Calculated properties

crystal; case; theory; remark; result
gas-phase ligand exchange Ir(CH2CHCHCH2)Cp + Al(CH3)3 → Ir(CH2CHCHCH2)(CH3) + Al(CH3)2Cp; -; r2SCAN-D4//ωB97X-D3(BJ); not checked against measurements; enthalpy change of the reaction at 298 K 161.9 kJ mol⁻¹
gas-phase protolysis MoO2(acac)2 + CH3CH(CH3)OH → MoO2(CH3CH(CH3)O)(acac) + Hacac; Hacac: acetylacetone (enol), acac: acetylacetonate; PBE0-D3(BJ)//ωB97X-D3(BJ); the same calculation in ωB97M-V missed its lab check on transition metals' reaction enthalpies; enthalpy change of the reaction at 298 K 12.7 kJ mol⁻¹
protonolysis channel of the gas-phase IrCl3 + HN(CH3)2 reaction leading to Ir(N(CH3)2)Cl2 + HCl; -; PBE0-D3(BJ)//ωB97X-D3(BJ); "the same calculation in ωB97M-V missed its lab check on transition metals' reaction enthalpies; strong spin-orbit coupling is left out"; enthalpy change of the reaction at 298 K -63.1 kJ mol⁻¹
gas-phase silylation Co(Me-amd)2 + Si2H6 → Co(Me-amd)(SiH3) + SiH3N(C(CH3)(NCH3))(CH3); Me-amd: N,N'-dimethylacetamidinate; ωB97M-V//ωB97X-D3(BJ); not checked against measurements; "enthalpy change of the reaction at 298 K 63.6 kJ mol⁻¹; ΔG_r at 1 bar and 100 °C 50.7 kJ mol⁻¹; ΔG_r at 1 bar and 200 °C 47.4 kJ mol⁻¹; ΔG_r at 1 bar and 300 °C 44.3 kJ mol⁻¹; ΔG_r at 1 bar and 400 °C 41.2 kJ mol⁻¹"
ligand-exchange pathway from Al(C2H5)F2 + Zn(C2H5)2 to Al(C2H5)2F + Zn(C2H5)F in the gas phase; -; PW6B95-D3(BJ)//ωB97X-D3(BJ); not checked against measurements; enthalpy change of the reaction at 298 K 74.3 kJ mol⁻¹
gas-phase ligand exchange TiCpCl3 + AlH3 → TiHCl3 + AlH2Cp; -; PW6B95-D3(BJ)//ωB97X-D3(BJ); not checked against measurements; enthalpy change of the reaction at 298 K 110.3 kJ mol⁻¹
reaction YCl3(g) + SiHCl3(g) → Y(SiCl3)Cl2(g) + HCl(g); -; ωB97M-V//ωB97X-D3(BJ); "not checked against measurements; a species has a lower isomer; an atom bridges the metal and another atom in the product"; "enthalpy change of the reaction at 298 K 148.0 kJ mol⁻¹; ΔG_r at 1 bar and 100 °C 151.1 kJ mol⁻¹; ΔG_r at 1 bar and 200 °C 152.6 kJ mol⁻¹; ΔG_r at 1 bar and 300 °C 154.1 kJ mol⁻¹; ΔG_r at 1 bar and 400 °C 155.5 kJ mol⁻¹"
ligand-exchange pathway from WBr5 + SiH(CH3)3 to WHBr4 + SiBr(CH3)3 in the gas phase; -; PW6B95-D3(BJ)//ωB97X-D3(BJ); "not checked against measurements; strong spin-orbit coupling is left out"; enthalpy change of the reaction at 298 K -26.9 kJ mol⁻¹
homogeneous gas-phase protolytic reaction between SiBr4 and HN(CH3)2 producing SiBr3N(CH3)2 and HBr; -; PBE0-D3(BJ)//ωB97X-D3(BJ); -; enthalpy change of the reaction at 298 K 6.0 kJ mol⁻¹
gas-phase oxygen transfer Mo(EtCp)2 + N2O → MoO(EtCp)2 + N2; -; PW6B95-D3(BJ)//ωB97X-D3(BJ); the same calculation in ωB97M-V missed its lab check on transition metals' reaction enthalpies; enthalpy change of the reaction at 298 K -344.3 kJ mol⁻¹
gas-phase protolysis MoH2(EtCp)2 + HCl → MoH2(EtCp)Cl + EtCpH; EtCpH: 1-ethylcyclopentadiene; PW6B95-D3(BJ)//ωB97X-D3(BJ); the same calculation in ωB97M-V missed its lab check on transition metals' reaction enthalpies; enthalpy change of the reaction at 298 K 129.8 kJ mol⁻¹
insertion RhCl(CO)2(g) + SiHCl(g) → Rh(SiHCl2)(CO)2(g); -; PW6B95-D3(BJ)//ωB97X-D3(BJ); "the same calculation in ωB97M-V missed its lab check on transition metals' reaction enthalpies; an atom bridges the metal and another atom in the product"; enthalpy change of the reaction at 298 K -273.7 kJ mol⁻¹
ligand-exchange pathway from Co(CH2CHCH2)(CO)3 + SiH2I2 to CoI(CO)3 + SiH2ICH2CHCH2 in the gas phase; -; r2SCAN-D4//ωB97X-D3(BJ); not checked against measurements; enthalpy change of the reaction at 298 K 37.7 kJ mol⁻¹
abstraction reaction MoBr4 + SiCl3 → MoBr3 + SiBrCl3 in the gas phase; -; PBE0-D3(BJ)//ωB97X-D3(BJ); the same calculation in ωB97M-V missed its lab check on transition metals' reaction enthalpies; enthalpy change of the reaction at 298 K -93.7 kJ mol⁻¹
ligand-exchange pathway from MoH2(O)Cl2 + BH3 to MoH3(O)Cl + BH2Cl in the gas phase; -; CCSD(T)//ωB97X-D3(BJ); not checked against measurements; enthalpy change of the reaction at 298 K -11.5 kJ mol⁻¹
the gas-phase protolysis W(OH)Br4 + H2O → W(OH)2Br3 + HBr; -; ωB97M-V//ωB97X-D3(BJ); "this method missed its lab check on transition metals' reaction enthalpies; strong spin-orbit coupling is left out"; "enthalpy change of the reaction at 298 K -14.6 kJ mol⁻¹; ΔG_r at 1 bar and 100 °C -13.1 kJ mol⁻¹; ΔG_r at 1 bar and 200 °C -13.0 kJ mol⁻¹; ΔG_r at 1 bar and 300 °C -13.1 kJ mol⁻¹; ΔG_r at 1 bar and 400 °C -13.3 kJ mol⁻¹"
the gas-phase protolysis WOF4 + H2O2 → WO(OOH)F3 + HF; -; PBE0-D3(BJ)//ωB97X-D3(BJ); the same calculation in ωB97M-V missed its lab check on transition metals' reaction enthalpies; enthalpy change of the reaction at 298 K 13.1 kJ mol⁻¹
gas-phase protolysis TaH3Cp2 + CH3C(O)OH → TaH2(CH3C(O)O)Cp2 + H2; -; PW6B95-D3(BJ)//ωB97X-D3(BJ); the same calculation in ωB97M-V missed its lab check on transition metals' reaction enthalpies; enthalpy change of the reaction at 298 K -51.8 kJ mol⁻¹
gas-phase reaction Co(acac)2 + SiH2Cl2 → Co(SiHCl2)(acac) + Hacac; Hacac: acetylacetone (enol), acac: acetylacetonate; r2SCAN-D4//ωB97X-D3(BJ); not checked against measurements; enthalpy change of the reaction at 298 K 153.9 kJ mol⁻¹
the gas-phase reaction CH2CCHCHCHCCH → CH2CCHCCCCH + H2; -; ωB97M(2)//PBE0-D3(BJ); not checked against measurements; reaction enthalpy Δ_rH at T = 298 K 179.0 kJ mol⁻¹
ligand-exchange pathway from TiF4 + Ga(CH3)3 to Ti(CH3)F3 + Ga(CH3)2F in the gas phase; -; r2SCAN-D4//ωB97X-D3(BJ); not checked against measurements; enthalpy change of the reaction at 298 K 61.8 kJ mol⁻¹
ligand-exchange pathway from Ta(CH3O)5 + Si2H6 to TaH(CH3O)4 + CH3OSiH2SiH3 in the gas phase; -; ωB97M-V//ωB97X-D3(BJ); not checked against measurements; "enthalpy change of the reaction at 298 K 47.7 kJ mol⁻¹; ΔG_r at 1 bar and 100 °C 40.9 kJ mol⁻¹; ΔG_r at 1 bar and 200 °C 39.6 kJ mol⁻¹; ΔG_r at 1 bar and 300 °C 38.5 kJ mol⁻¹; ΔG_r at 1 bar and 400 °C 37.4 kJ mol⁻¹"
abstraction reaction NbI5 + SiCl3 → NbI4 + SiCl3I in the gas phase; -; CCSD(T)//ωB97X-D3(BJ); the same calculation in ωB97M-V missed its lab check on transition metals' reaction enthalpies; enthalpy change of the reaction at 298 K -174.7 kJ mol⁻¹
the gas-phase abstraction NbF5 + GeH3 → NbF4 + GeH3F; -; CCSD(T)//ωB97X-D3(BJ); the same calculation in ωB97M-V missed its lab check on transition metals' reaction enthalpies; enthalpy change of the reaction at 298 K -14.8 kJ mol⁻¹
gas-phase protolysis Rh(EtCp)(cod) + CH3OH → Rh(CH3O)(cod) + EtCpH; EtCpH: 1-ethylcyclopentadiene, cod: 1,5-cyclooctadiene; ωB97M-V//ωB97X-D3(BJ); this method missed its lab check on transition metals' reaction enthalpies; "enthalpy change of the reaction at 298 K 165.9 kJ mol⁻¹; ΔG_r at 1 bar and 100 °C 155.5 kJ mol⁻¹; ΔG_r at 1 bar and 200 °C 152.5 kJ mol⁻¹; ΔG_r at 1 bar and 300 °C 149.4 kJ mol⁻¹; ΔG_r at 1 bar and 400 °C 146.4 kJ mol⁻¹"
ligand-exchange pathway from SiH2Br2 + BH3 to SiH3Br + BH2Br in the gas phase; -; ωB97M-V//ωB97X-D3(BJ); not checked against measurements; "enthalpy change of the reaction at 298 K -0.9 kJ mol⁻¹; ΔG_r at 1 bar and 100 °C -4.9 kJ mol⁻¹; ΔG_r at 1 bar and 200 °C -5.9 kJ mol⁻¹; ΔG_r at 1 bar and 300 °C -6.9 kJ mol⁻¹; ΔG_r at 1 bar and 400 °C -7.9 kJ mol⁻¹"
gas-phase ligand exchange NbH3Cp2 + AlCl3 → NbH2Cp2Cl + AlHCl2; -; PBE0-D3(BJ)//ωB97X-D3(BJ); not checked against measurements; enthalpy change of the reaction at 298 K 66.3 kJ mol⁻¹
ligand-exchange pathway from Sn(CH3)Cl3 + Al(CH3)3 to Sn(CH3)2Cl2 + Al(CH3)2Cl in the gas phase; -; PW6B95-D3(BJ)//ωB97X-D3(BJ); not checked against measurements; enthalpy change of the reaction at 298 K -82.0 kJ mol⁻¹
ligand-exchange pathway from SiH2F2 + AlH3 to SiH3F + AlH2F in the gas phase; -; PBE0-D3(BJ)//ωB97X-D3(BJ); not checked against measurements; enthalpy change of the reaction at 298 K -37.7 kJ mol⁻¹
reaction SiF4(g) + SiH2Cl2(g) → SiHCl2SiF3(g) + HF(g); -; PW6B95-D3(BJ)//ωB97X-D3(BJ); not checked against measurements; enthalpy change of the reaction at 298 K 162.6 kJ mol⁻¹
the gas-phase protolysis PtCl2(CO)2 + PH3 → Pt(PH2)Cl(CO)2 + HCl; -; ωB97M-V//ωB97X-D3(BJ); this method missed its lab check on transition metals' reaction enthalpies; "enthalpy change of the reaction at 298 K -8.2 kJ mol⁻¹; ΔG_r at 1 bar and 100 °C -10.4 kJ mol⁻¹; ΔG_r at 1 bar and 200 °C -11.1 kJ mol⁻¹; ΔG_r at 1 bar and 300 °C -11.9 kJ mol⁻¹; ΔG_r at 1 bar and 400 °C -12.8 kJ mol⁻¹"
the gas-phase oxidative addition Rh(Me-amd)(CO) + HBr → RhH(Me-amd)Br(CO); Me-amd: N,N'-dimethylacetamidinate; ωB97M-V//ωB97X-D3(BJ); this method missed its lab check on transition metals' reaction enthalpies; "enthalpy change of the reaction at 298 K -156.1 kJ mol⁻¹; ΔG_r at 1 bar and 100 °C -100.0 kJ mol⁻¹; ΔG_r at 1 bar and 200 °C -84.6 kJ mol⁻¹; ΔG_r at 1 bar and 300 °C -69.2 kJ mol⁻¹; ΔG_r at 1 bar and 400 °C -53.9 kJ mol⁻¹"